{"compound": "wurtzite ZnO with Cd on 25% of the cation sites", "system": "(0001) film at 0% biaxial strain, one quasi-random Zn36Cd12O48 cell", "method": "r²SCAN", "remark": "not checked against measurements", "k_t^2 [%]": 10.0}
{"compound": "wurtzite GaN with P on 8.33% of the anion sites", "system": "stress-free, Ga48P4N44 cell", "method": "GGA-PBEsol", "remark": "not checked against measurements", "k_t^2 [%]": 1.2}
{"compound": "w-Zn0.67Mg0.33O with 4.17% In and 2.08% compensating vacancies on the cation sublattice", "system": "zero stress, one Zn29Mg16In2O48 special quasirandom structure (SQS)", "method": "LDA", "remark": "not checked against measurements; functionals disagree widely", "k_t^2 [%]": 18.2}
{"compound": "wurtzite GaN alloyed with Be and Si at 4.17% and 4.17% of the cation sites, respectively", "system": "zero stress, one Ga44Be2Si2N48 special quasirandom structure (SQS)", "method": "r2SCAN+rVV10", "remark": "not checked against measurements", "k_t^2 [%]": 1.4}
{"compound": "wurtzite-type ZnO with cadmium substituted on 8.33% of the cation sites", "system": "(0001) film, equibiaxial strain -1%, one SQS realization, cell contents Zn44Cd4O48", "method": "r2SCAN+rVV10", "remark": "not checked against measurements", "k_t^2 [%]": 7.3}
{"compound": "wurtzite GaN alloyed with Be and Ge at 4.17% and 4.17% of the cation sites, respectively", "system": "zero stress, one Ga44Be2Ge2N48 special quasirandom structure (SQS)", "method": "GGA-PBEsol", "remark": "not checked against measurements", "k_t^2 [%]": 1.3}
{"compound": "wurtzite-type ZnS with cadmium substituted on 4.17% of the cation sites", "system": "zero stress, one Zn46Cd2S48 special quasirandom structure (SQS)", "method": "LDA", "remark": "not checked against measurements", "k_t^2 [%]": 0.3}
{"compound": "GaN:P (wurtzite, 2.08% of anion sites substituted)", "system": "σ = 0, Ga48PN47 supercell", "method": "GGA-PBEsol", "remark": "not checked against measurements", "k_t^2 [%]": 1.3}